Q: What does r2SCAN ΔSCF on r2SCAN+rVV10 geometries give for a surface Al atom (bonded to 3 N and F; 1.8 Å below the adsorbate-free surface's top heavy atom; one of 2 alike) beside intact adsorbed MeOH on (0001) surface of AlN with three fluorine atoms for every four outermost aluminum atoms (coverage 1.00 per nm²) (remark: its lab check passed, but had no case like this; the slab has an unscreened polarization field; a bond of the surface opens)?
A: The final-state term of ΔEB(Al 2p3/2) relative to the substrate peak is 0.28 eV.